Simulation summary

* ferroelectric orthorhombic HfO2, interstitial P atom: r2SCAN with HSE06 band edges (remark: a lower state may be missing; the host's gap may be too narrow) (+/3+) CTL above the VBM 3.44 eV, (+/3+) CTL below the CBM 2.64 eV, (-/+) CTL above the VBM 3.73 eV, (-/+) CTL below the CBM 2.35 eV, (3-/-) CTL above the VBM 4.22 eV, (3-/-) CTL below the CBM 1.87 eV
* substitutional defect Bi_Sn in an unsupported 1T-SnS2 sheet one monolayer thick: dielectric-dependent range-separated hybrid r2SCAN (remark: the defect holds the carrier little better than the perfect sheet does; such values missed their lab check) (+/2+) CTL above the VBM 0.05 eV, (+/2+) CTL below the CBM 3.53 eV, absolute (+2/+1) transition level (vacuum level = 0) -7.97 eV
* alpha-Al2O3 (R-3c), Br on O's site: DFT-HSE06 (remark: a lower state may be missing; the carriers may be the host's own; a charge may not be stable; the host's gap may be too narrow; this method missed its lab check) (+/3+) CTL above the VBM 0.47 eV, (+/3+) CTL below the CBM 7.64 eV
* trigonal YOF, interstitial B atom: DFT-HSE06 (remark: a lower state may be missing; a charge may not be stable; the host's gap may be too narrow; this method missed its lab check) (-/0) CTL above the VBM 5.12 eV, (-/0) CTL below the CBM 1.51 eV, (2-/-) CTL above the VBM 5.16 eV, (2-/-) CTL below the CBM 1.47 eV
* ZrSiO4 (I41/amd, No. 141), complex of a missing O atom and a missing Si atom, ground-state structure at each charge state q: DFT-r2SCAN (remark: not checked against measurements) (3-/2-) CTL above the VBM 4.84 eV, pressure coefficient of the (-2/-3) transition level relative to the valence band maximum 17 meV/GPa, pressure coefficient of the depth of the (-2/-3) charge transition level below the conduction band edge 11 meV/GPa
* β-Si3N4 (P63/m, No. 176), interstitial Ir atom, ground-state structure at each charge state q: DD-r2SCAN (remark: not checked against measurements) (-/0) CTL above the VBM 4.01 eV, pressure coefficient of the (0/-1) transition level relative to the valence band maximum 1 meV/GPa, pressure coefficient of the depth of the (0/-1) charge transition level below the conduction band edge 13 meV/GPa
* free-standing monolayer 2H-WSe2 with N replacing Se next to a vacancy of Se in the opposite Se plane: rev-vdW-DF2 (remark: such values missed their lab check) (0/+) CTL above the VBM 0.44 eV, (0/+) CTL below the CBM 1.15 eV, absolute (+1/0) transition level (vacuum level = 0) -4.87 eV, (-/0) CTL above the VBM 1.43 eV, (-/0) CTL below the CBM 0.17 eV, absolute (0/-1) transition level (vacuum level = 0) -3.89 eV
* GaN, complex of Cd on the Ga site and a missing N atom, total magnetization (μB): 1 for q = +1, 0 for q = 0: DFT-r2SCAN (remark: one charge is never the lowest (negative U); this method missed its lab check) (0/+) CTL above the VBM 0.06 eV, (0/+) CTL below the CBM 2.31 eV
* 4H-SiC, interstitial Mo atom: G0W0 from r2SCAN + r2SCAN relaxation energies (remark: a lower state may be missing; less sure for a partly filled d or f shell; a charge may not be stable; an unsure finite-size correction; the host's gap may be too narrow; not converged with the cell's size; not checked against measurements) (3+/4+) CTL above the VBM 0.02 eV
* 3R-MoS2 (R3m), Ru on Mo's site: G0W0 from r2SCAN + r2SCAN+rVV10 relaxation energies (remark: less sure for a partly filled d or f shell; a charge may not be stable; not converged with the cell's size; not checked against measurements) (+/2+) CTL above the VBM -0.13 eV
* AlN, interstitial C atom: r2SCAN with HSE06 band edges (remark: a lower state may be missing; an unsure finite-size correction; the host's gap may be too narrow) (2+/4+) CTL above the VBM 0.65 eV, (2+/4+) CTL below the CBM 4.95 eV
* S-site F in free-standing 2H-WS2 single layer: r2SCAN+rVV10 (remark: such values missed their lab check) (0/+) CTL above the VBM 0.99 eV, (0/+) CTL below the CBM 0.98 eV, absolute (+1/0) transition level (vacuum level = 0) -4.96 eV, (-/0) CTL above the VBM 2.03 eV, (-/0) CTL below the CBM -0.06 eV, absolute (0/-1) transition level (vacuum level = 0) -3.92 eV
* monoclinic As2Se3, Sn on the Se site, 4e Wyckoff site, 2 As neighbours, mean distance 2.41 Å: DD-RSH-CAM (remark: a charge may not be stable) (-/0) CTL above the VBM 1.76 eV, (-/0) CTL below the CBM 0.43 eV, (2-/-) CTL above the VBM 1.83 eV, (2-/-) CTL below the CBM 0.36 eV
* wurtzite ZnO (P63mc), Nb on Zn's site: DD-RSH-CAM (remark: less sure for a partly filled d or f shell; the host's gap may be too wide) (2+/3+) CTL above the VBM 3.13 eV, (2+/3+) CTL below the CBM 0.81 eV
* ferroelectric LiNbO3 (R3c, No. 161), interstitial Si atom: DD-RSH-CAM (remark: a lower state may be missing; the guest may have taken a host atom's site; this method missed its lab check) (2+/4+) CTL above the VBM 4.78 eV, (2+/4+) CTL below the CBM 1.51 eV
* an adatom of C on free-standing monolayer 2H-MoTe2: r2SCAN+rVV10 (remark: the same atoms are lower as another defect; such values missed their lab check) (+/2+) CTL above the VBM -0.22 eV, (+/2+) CTL below the CBM 1.40 eV, absolute (+2/+1) transition level (vacuum level = 0) -5.30 eV, (0/+) CTL above the VBM 0.40 eV, (0/+) CTL below the CBM 0.77 eV, absolute (+1/0) transition level (vacuum level = 0) -4.67 eV
* 2H-MoSe2, interstitial N atom: DD-RSH-CAM (remark: a lower state may be missing; this method missed its lab check) (-/0) CTL above the VBM 0.67 eV, (-/0) CTL below the CBM 0.71 eV
* interstitial O in amorphous In-Ga-Zn oxide (In:Ga:Zn = 2:1:3), at a site where it rests at charge 0 as a peroxide ion, with O bonded to Zn at 2.01 Å, Zn at 2.01 Å, Zn at 2.05 Å, and O bonded to Zn at 1.92 Å, In at 2.20 Å: DFT-r2SCAN (remark: a learned potential made the glass; not checked against measurements, and a related check on crystals missed; one site in one model) (2-/0) CTL above the VBM 0.41 eV
* h-BN, interstitial Ta atom: DD-RSH-CAM (remark: a lower state may be missing; spin-orbit coupling matters here, and is left out; less sure for a partly filled d or f shell; this method missed its lab check) (+/2+) CTL above the VBM 2.78 eV, (+/2+) CTL below the CBM 3.95 eV, (0/+) CTL above the VBM 3.78 eV, (0/+) CTL below the CBM 2.95 eV, (-/0) CTL above the VBM 5.46 eV, (-/0) CTL below the CBM 1.27 eV
* beta-Ga2O3 (C2/m, No. 12), Te on the O site, O site in a shell of 4 Ga, mean radius 2.01 Å, charge states +6 and +5 with net moments of 0 μB and 1 μB respectively, the +5 state being metastable: DD-r2SCAN (remark: it has rearranged away from the named sites; the same atoms are lower as another defect; one charge is never the lowest (negative U); an unsure charge correction) (5+/6+) CTL above the VBM 2.55 eV, (5+/6+) CTL below the CBM 2.99 eV
* substrate-free 1L-GaS with one adsorbed Al atom: r2SCAN+rVV10+SOC (remark: such values missed their lab check) (-/0) CTL above the VBM 2.27 eV, (-/0) CTL below the CBM 0.53 eV, absolute (0/-1) transition level (vacuum level = 0) -4.22 eV
* silver atom replacing tin in a free-standing SnO monolayer: DFT-HSE06 (remark: such values missed their lab check) (0/+) CTL above the VBM 0.37 eV, (0/+) CTL below the CBM 3.62 eV, absolute (+1/0) transition level (vacuum level = 0) -5.73 eV, (-/0) CTL above the VBM 1.02 eV, (-/0) CTL below the CBM 2.97 eV, absolute (0/-1) transition level (vacuum level = 0) -5.08 eV
* one Zn interstitial in FSG (SiOF) with 7% F, ground-state site in each structural model, averaged over models: DD-PBE0 on r2SCAN geometries (remark: not checked against measurements; the glass is a bond-switching model) (+/2+) CTL above the VBM 5.35 eV, (0/+) CTL above the VBM 5.43 eV
* an extra La atom in organosilicate glass (SiCOH) with two methyl groups to three Si, mean over cells' lowest sites: DD-PBE0 on r2SCAN geometries (remark: not checked against measurements; the glass is a bond-switching model) (+/2+) CTL above the VBM 4.31 eV, (0/+) CTL above the VBM 7.56 eV